Crystal & Symmetry & System & Method & Remark & Result \\
\hline
CO on Co(0001)-(1×1)-H with H in fcc hollow sites & - & coverage 1.19 per nm², intact & vdW-DF2 & - & shortest C-Co bond length between adsorbate and surface 2.00 Å \\
diamond cubic Si & - & Si$_\text{i}$–Bi$_\text{Si}$ complex, charge 0, spin 1/2, about Cs symmetry, nucleus: Si with 4 Si at 2.33 to 2.37 Å, 5.27 Å from the atom with the most spin, mean of 2 alike & HSE06 & the isotropic part lacks core polarization & isotropic hyperfine constant a(²⁹Si) -22.5 MHz; ²⁹Si anisotropic hyperfine parameter b (with A∥ = a + 2b) -1.54 MHz \\
amorphous indium-zinc oxide (1:2 In:Zn) & - & In atom (bonded to 5 O; 2.98 Å from the defect) at an O vacancy holding one H (charge -1; as H on metal; the missing O was bonded to 5 Zn; nearest metals Zn at 1.8 Å, Zn at 1.9 Å, Zn at 2.1 Å, Zn at 2.2 Å and Zn at 2.3 Å) & HSE06 on r²SCAN geometries & such values missed their lab check, which had only other elements; a learned potential made the glass; it may ionize in a larger cell; metals trap two of the electrons, and in HSE06 such forms are almost never as stable as charge +1; the sign means little, as η is near 1 & ¹¹⁵In nuclear quadrupole coupling constant (C_Q) -120 MHz \\
Ag & Fm-3m & Mg on Ag's site at the coherent twin boundary on (111), relative to its site in the bulk & r²SCAN (VASP) & not checked against measurements & segregation energy in a hexagonally stacked layer 0.0 Å from the fault centre -0.012 eV; relative energy of the site with local cubic stacking at a distance of 2.4 Å from the middle of the fault -0.002 eV; relative energy of the site with local cubic stacking at a distance of 4.8 Å from the middle of the fault -0.001 eV \\